Calculated properties

[rev-vdW-DF2] 3R-WS2 [R3m]: computed Eg (direct) = 1.886 eV [measured: smallest direct gap 2.06 eV (3R, 77 K, A exciton transition energy, exciton binding not added)]
[HSE06@PBE] ilmenite NaBiO3 [R-3]: computed Eg (direct) = 2.706 eV
[HSE06@PBE] monoclinic NbTaO₅ [Pm], under biaxial strain of -1% in the (010) plane: computed Eg (direct) = 4.142 eV